Computed values

## dissociation of an adsorbed C6 chain into 2 adsorbed CCC fragments on the Ru(10$\bar{1}$5) surface, chain-C6: a chain of bare carbon atoms
rev-vdW-DF2 results
C-C distance in the transition state (breaking bond): 1.99 Å
magnitude of the transition state's imaginary frequency (rigid slab): 469 cm-1
net Bader charge on the adsorbate in the transition state: -1.93 e
zero-point correction to the forward barrier: -0.07 eV